Compound	Symmetry	System	Theory	Remark	Result
SnZnTe$_{2}$	-	two-dimensional crystal, bilayer, parallel stacking, Te above a hollow site	PBEsol+D3	doubtful	conduction band minimum below the vacuum level 5.36 eV
GeC	-	two-dimensional crystal, bilayer, 180° twist, C on top of Ge	SCAN	-	IP 5.08 eV
CuAgGa$_{2}$O$_{4}$	No. 156	superlattice, 1/1 stacking	DFT-LDA	-	volume per atom 12.1 A^3/atom
WMoCo$_{3}$Ni$_{3}$	No. 156	superlattice, 2/2 stacking	RPBE	-	ΔH$_{f}$ -0.04 eV atom⁻¹
Co$_{2}$Ir$_{2}$NiCu$_{3}$	No. 3	superlattice, 1/1 stacking	DFT (PBE)	-	magnetic moment per atom 0.56 Bohr magnetons per atom
MnRuO$_{3}$	No. 161	-	DFT (PBE)	-	magnetic moment per atom 0.60 Bohr magnetons per atom
GaAlSe3	Cc	-	DFT (PBE)	-	conduction-band effective mass 0.19 m0
CuI	-	two-dimensional crystal, 2L, θ = 180°, I-over-hollow registry	r2SCAN+D3(BJ)	-	IP 4.93 eV
Sn2SiGe	P2/c	2 + 2 superlattice	r2SCAN meta-GGA	-	volume per atom 28.1 A^3/atom
CoTa$_{2}$	No. 225	-	DFT (PBE)	-	magnetic moment per atom 0.21 Bohr magnetons per atom
ScIn$_{2}$GaN$_{4}$	No. 166	-	DFT (PBEsol)	-	theoretical E$_{gap}$ 1.17 eV
HfSe$_{2}$	-	two-dimensional crystal, 2L, parallel orientation, Se eclipsing Se	revTPSS	-	IP 5.56 eV
ThNCl	No. 129	-	r2SCAN meta-GGA	-	C$_{44}$ 30.76 GPa; Hill-averaged Poisson ratio 0.284; polycrystalline longitudinal elastic wave velocity v$_{l}$ 4.319 km s⁻¹; polycrystalline shear wave velocity 2.371 km s⁻¹; Θ$_{D}$ (elastic) 292.1 K
Ag$_{2}$YInTe$_{4}$	No. 17	superlattice, 2/2 stacking	DFT (PBE)	-	volume per atom 37.0 A^3/atom
FePtNi2	Pmm2	-	DFT-LDA	-	theoretical E$_{gap}$ 0.00 eV
ScSbTe3	-	sheet, two layers, turned 180°, Te over a deeper Te	DFT-LDA	-	bilayer E$_{bind}$ per unit area 0.268 J/m2